Calculated properties

orthorhombic MnCuBaSe3 (Cmcm), neutral Mn on the Cu site, 36-atom cell by PBEsol → mean outward shift of the defect site's first shell of neighbours 0.019 Å, largest shift of a host atom 0.108 Å
orthorhombic CuLaO3 (Ama2), (010) face, 6.3 Å film by PBEsol → electron affinity 4.1 eV
tetragonal Pb5Se4Te (I4/mmm), (001) face, 15.4 Å film by r2SCAN → surface energy 0.2 J/m²
hexagonal V4GeSiN2 (P-6m2), (11-20) face, 7.3 Å film by PBEsol → work function 4.1 eV
Mn3VTe8, Cr-on-Mn substitution in a sheet, 1 in 9 by PBEsol → density of states within about 0.4 eV of the Fermi level 0.619 states/eV per atom, spin polarisation near the Fermi level -2.40 %, largest spin moment on one atom 2.790 μB
tetragonal RhSc5Mg4 (P4/mmm), (101) face, 9.6 Å film by r2SCAN → surface energy 1.3 J/m²
zinc-blende CdS, Si-on-S substitution, 1 in 16 by LDA → net spin moment of the cell 2 μB, largest spin moment on one atom 0.843 μB
rhombohedral Pt3Co3Ti2 (R-3m) by optB88-vdW → density of states within about 0.4 eV of the Fermi level 0.794 states/eV per atom, spin polarisation near the Fermi level -52.04 %, largest spin moment on one atom 1.078 μB